## Ta4N5 (I4/m)
r²SCAN results
principal EFG component V$_{zz}$ at the Ta site: 2.45 ×10²¹ V/m²
EFG asymmetry parameter η at the Ta site: 0.35
unsigned quadrupole coupling constant (QCC) of Ta: 188 MHz
highest Ta NQR frequency: 39.7 MHz

## K2AgNbS4 (Fddd)
r2SCAN+rVV10 results
principal EFG component V$_{zz}$ at the K site: 1.42 ×10²¹ V/m²
EFG asymmetry parameter η at the K site: 0.94
unsigned quadrupole coupling constant (QCC) of K: 2.07 MHz
highest K NQR frequency: 1.18 MHz
principal EFG component V$_{zz}$ at the Ag site: -5.73 ×10²¹ V/m²
EFG asymmetry parameter η at the Ag site: 0.30

## pyrophanite (MnTiO3) (R-3)
r2SCAN+U results
principal EFG component V$_{zz}$ at the Mn site: 1.06 ×10²¹ V/m²
EFG asymmetry parameter η at the Mn site: 0.00
unsigned quadrupole coupling constant (QCC) of Mn: 8.42 MHz
highest Mn NQR frequency: 2.53 MHz
principal EFG component V$_{zz}$ at the Ti site: 2.58 ×10²¹ V/m²
EFG asymmetry parameter η at the Ti site: 0.00

## tantalum vanadium sulfide TaV$_{2}$S$_{6}$ (P$\bar{1}$)
r2SCAN+rVV10 results
principal EFG component V$_{zz}$ at the Ta site: -9.71 ×10²¹ V/m²
EFG asymmetry parameter η at the Ta site: 0.16
unsigned quadrupole coupling constant (QCC) of Ta: 744 MHz
highest Ta NQR frequency: 159 MHz

## yttrium molybdenum ruthenium boride Y$_{2}$MoRu$_{5}$B$_{2}$ (P4/mbm)
r²SCAN results
principal EFG component V$_{zz}$ at the B site: -0.08 ×10²¹ V/m²
EFG asymmetry parameter η at the B site: 0.90
unsigned quadrupole coupling constant (QCC) of B: 0.074 MHz
highest B NQR frequency: 0.042 MHz

## SrYAg$_{2}$ intermetallic (Amm2)
r²SCAN results
principal EFG component V$_{zz}$ at the Sr site: 3.09 ×10²¹ V/m²
EFG asymmetry parameter η at the Sr site: 0.76
unsigned quadrupole coupling constant (QCC) of Sr: 22.8 MHz
highest Sr NQR frequency: 3.61 MHz
principal EFG component V$_{zz}$ at the Y site: 2.87 ×10²¹ V/m²
EFG asymmetry parameter η at the Y site: 0.66

## BaRhSn intermetallic (P2$_{1}$/c)
r²SCAN results
principal EFG component V$_{zz}$ at the Ba site: 4.30 ×10²¹ V/m²
EFG asymmetry parameter η at the Ba site: 0.99
unsigned quadrupole coupling constant (QCC) of Ba: 24.5 MHz
highest Ba NQR frequency: 14.2 MHz
principal EFG component V$_{zz}$ at the Rh site: 8.01 ×10²¹ V/m²
EFG asymmetry parameter η at the Rh site: 0.67

## MnHf3Te8 (R-3m)
r2SCAN+rVV10 results
principal EFG component V$_{zz}$ at the Mn site: -1.65 ×10²¹ V/m²
EFG asymmetry parameter η at the Mn site: 0.00
unsigned quadrupole coupling constant (QCC) of Mn: 13.2 MHz
highest Mn NQR frequency: 3.95 MHz
principal EFG component V$_{zz}$ at the Hf site: -9.34 ×10²¹ V/m²
EFG asymmetry parameter η at the Hf site: 0.38

## ZnUSbO$_{6}$ (P$\bar{3}$1c)
r2SCAN+U results
principal EFG component V$_{zz}$ at the Zn site: 0.89 ×10²¹ V/m²
EFG asymmetry parameter η at the Zn site: 0.00
unsigned quadrupole coupling constant (QCC) of Zn: 2.62 MHz
highest Zn NQR frequency: 0.787 MHz
principal EFG component V$_{zz}$ at the Sb site: 1.42 ×10²¹ V/m²
EFG asymmetry parameter η at the Sb site: 0.00

## cesium thallium lanthanum fluoride CsTl$_{2}$LaF$_{6}$ (R3)
r²SCAN results
principal EFG component V$_{zz}$ at the Cs site: 6.64 ×10²¹ V/m²
EFG asymmetry parameter η at the Cs site: 0.00
unsigned quadrupole coupling constant (QCC) of Cs: 0.550 MHz
highest Cs NQR frequency: 0.118 MHz
principal EFG component V$_{zz}$ at the La site: 4.54 ×10²¹ V/m²
EFG asymmetry parameter η at the La site: 0.00

## calcium ruthenium arsenide CaRu$_{2}$As$_{2}$ (I4/mmm)
r²SCAN results
principal EFG component V$_{zz}$ at the Ca site: -2.04 ×10²¹ V/m²
EFG asymmetry parameter η at the Ca site: 0.00
unsigned quadrupole coupling constant (QCC) of Ca: 2.01 MHz
highest Ca NQR frequency: 0.430 MHz
principal EFG component V$_{zz}$ at the Ru site: 1.66 ×10²¹ V/m²
EFG asymmetry parameter η at the Ru site: 0.00

## strontium rhodium indium nitride Sr$_{2}$RhInN (P4/mmm)
r²SCAN results
principal EFG component V$_{zz}$ at the Sr site: -7.31 ×10²¹ V/m²
EFG asymmetry parameter η at the Sr site: 0.43
unsigned quadrupole coupling constant (QCC) of Sr: 53.9 MHz
highest Sr NQR frequency: 8.85 MHz
principal EFG component V$_{zz}$ at the Rh site: -10.8 ×10²¹ V/m²
EFG asymmetry parameter η at the Rh site: 0.00

## Ta$_{14}$WSn intermetallic (Cmmm)
r²SCAN results
principal EFG component V$_{zz}$ at the W site: 25.2 ×10²¹ V/m²
EFG asymmetry parameter η at the W site: 0.19
principal EFG component V$_{zz}$ at the Sn site: 4.56 ×10²¹ V/m²
EFG asymmetry parameter η at the Sn site: 0.96

## Ba$_{5}$Al$_{4}$Bi$_{5}$ intermetallic (P4nc)
r2SCAN+rVV10 results
principal EFG component V$_{zz}$ at the Al site: 3.17 ×10²¹ V/m²
EFG asymmetry parameter η at the Al site: 0.09
unsigned quadrupole coupling constant (QCC) of Al: 11.2 MHz
highest Al NQR frequency: 3.36 MHz

## La$_{3}$Sb$_{2}$Se (P$\bar{3}$m1)
r2SCAN+rVV10 results
principal EFG component V$_{zz}$ at the Sb site: 1.25 ×10²¹ V/m²
EFG asymmetry parameter η at the Sb site: 0.00
unsigned quadrupole coupling constant (QCC) of Sb: 16.4 MHz
highest Sb NQR frequency: 4.93 MHz
principal EFG component V$_{zz}$ at the Se site: -2.86 ×10²¹ V/m²
EFG asymmetry parameter η at the Se site: 0.00

## O'3-sodium nickel dioxide (C2/m)
r2SCAN+U results
principal EFG component V$_{zz}$ at the Na site: -1.36 ×10²¹ V/m²
EFG asymmetry parameter η at the Na site: 0.63
unsigned quadrupole coupling constant (QCC) of Na: 3.43 MHz
highest Na NQR frequency: 1.82 MHz
principal EFG component V$_{zz}$ at the Ni site: -3.47 ×10²¹ V/m²
EFG asymmetry parameter η at the Ni site: 0.41

## Ca8Sb5Te (I-4)
r2SCAN+rVV10 results
principal EFG component V$_{zz}$ at the Te site: 4.75 ×10²¹ V/m²
EFG asymmetry parameter η at the Te site: 0.00

## Sr$_{2}$Au$_{6}$GaSn intermetallic (Pmmn)
r²SCAN results
principal EFG component V$_{zz}$ at the Sr site: -1.83 ×10²¹ V/m²
EFG asymmetry parameter η at the Sr site: 0.17
unsigned quadrupole coupling constant (QCC) of Sr: 13.5 MHz
highest Sr NQR frequency: 2.25 MHz
principal EFG component V$_{zz}$ at the Ga site: -3.10 ×10²¹ V/m²
EFG asymmetry parameter η at the Ga site: 0.92

## strontium vanadium cobalt arsenide SrVCoAs$_{2}$ (I$\bar{4}$m2)
r²SCAN results
principal EFG component V$_{zz}$ at the As site: 6.49 ×10²¹ V/m²
EFG asymmetry parameter η at the As site: 0.36
unsigned quadrupole coupling constant (QCC) of As: 48.8 MHz
highest As NQR frequency: 24.9 MHz

## NaNd(SO$_{4}$)$_{2}$ (P$\bar{1}$)
r²SCAN results
principal EFG component V$_{zz}$ at the Na site: 0.79 ×10²¹ V/m²
EFG asymmetry parameter η at the Na site: 0.52
unsigned quadrupole coupling constant (QCC) of Na: 1.98 MHz
highest Na NQR frequency: 1.03 MHz

## Eu2CdAs2 (Cmc21)
r2SCAN+rVV10 results
principal EFG component V$_{zz}$ at the Cd site: 5.30 ×10²¹ V/m²
EFG asymmetry parameter η at the Cd site: 0.62

## cesium rubidium lanthanum chloride Cs$_{2}$RbLaCl$_{6}$ (C2/m)
r2SCAN+rVV10 results
principal EFG component V$_{zz}$ at the Cs site: -4.38 ×10²¹ V/m²
EFG asymmetry parameter η at the Cs site: 0.66
unsigned quadrupole coupling constant (QCC) of Cs: 0.363 MHz
highest Cs NQR frequency: 0.074 MHz
principal EFG component V$_{zz}$ at the Rb site: -3.08 ×10²¹ V/m²
EFG asymmetry parameter η at the Rb site: 0.47

## SmCuGa3 (I4mm)
r²SCAN results
principal EFG component V$_{zz}$ at the Cu site: -0.59 ×10²¹ V/m²
EFG asymmetry parameter η at the Cu site: 0.00
unsigned quadrupole coupling constant (QCC) of Cu: 3.12 MHz
highest Cu NQR frequency: 1.56 MHz

## yttrium ruthenium germanide Y$_{3}$Ru$_{2}$Ge$_{3}$ (Cmcm)
r²SCAN results
principal EFG component V$_{zz}$ at the Ru site: -5.65 ×10²¹ V/m²
EFG asymmetry parameter η at the Ru site: 0.59
unsigned quadrupole coupling constant (QCC) of Ru: 62.8 MHz
highest Ru NQR frequency: 17.8 MHz